DFT results

We ran MS2 on the (11-20) surface of BaTiSe3 [P3m1] (6.8 Å film) and found that its ionization potential is 5.10 eV.

We ran PET-MAD-S 1.6 (machine-learned potential) on CuCdHgAlS4 [I-4] and found that its elastic constant C44 is 34.32 GPa, its highest zone-centre vibration of the computed cell is 432.5 cm⁻¹, its energy of mixing from CuHg2AlS4 and CuCd2AlS4 in the I-4 structure is -0.756 meV/atom, its Poisson's ratio (Hill average) is 0.349, its longitudinal speed of sound in a polycrystal is 4.418 km/s and its transverse speed of sound in a polycrystal is 2.127 km/s.

We ran GGA-PBEsol on Al2AsSb [Pm] and found that its theoretical widest gap near the Fermi level is 0.572 eV and its theoretical gap between filled and empty levels is 0.572 eV.

When a (0001) film of Mg4PdZn2 (about 7 Å thick (on the ordered crystal's own axes), with Cd for the outermost Mg) is calculated with GGA-PBEsol, the work function is 4.19 eV.

When Zr substituting for Hf in HfVMn4 [F-43m] (1 in 4) is calculated with PET-OMat-S (machine-learned potential), the substitution energy is 0.25 eV.

We ran PET-OMat-S (machine-learned potential) on Ga2AlCu3Te6 [P31m] and found that its bulk modulus is 45 GPa.

We ran SCAN+rVV10 on a neutral Sn vacancy (site 1 of 2) in a sheet of MgSn3O4 (32-atom cell) (remark: doubtful) and found that its ionization potential is 5.02 eV.

We ran HSE on the (100) surface of Ti2Pt [I4/mmm] (6.3 Å film) and found that its theoretical band gap is 0.00 eV.

We ran CHGNet 0.3.0 (machine-learned potential) on HfMnF6 [R-3] and found that its volume is 17.1 Å³ per atom.

When Y8GeAs3Te3 [R-3m] is calculated with MS1, the density of states within about 0.4 eV of the Fermi level is 0.392 states/eV per atom.

We ran BEEF-vdW on a neutral F vacancy (next to 2 Ni) in a sheet of NiBi2F8 (33-atom cell) (remark: doubtful) and found that its electron affinity is 5.57 eV.

When Sb substituting for Sn (site 1 of 2) in Sn2Ge9Si [P3m1] (1 in 8) is calculated with MACE-MPA-0 (machine-learned potential), the substitution energy is 0.27 eV.

When the (10-10) facet of Al3Zn2NiY3 [P-62m] (18.0 Å film) is calculated with GGA-PBEsol, the work function is 3.08 eV.

We ran HISS+SOC on the (100) facet of HgPb2S3 [C2/m] (18.0 Å film) and found that its electron affinity is 3.75 eV.

We ran r²SCAN on the Sn_As defect in AlNa3As2 [Ibam] (1 in 16) and found that its substitution energy is 2.19 eV.

We ran HSE on the (10-10) facet of Ti6BP2 [P-62m] (11.3 Å film) (remark: doubtful: it includes the strain energy of another functional's geometry) and found that its surface energy is 2.53 J/m².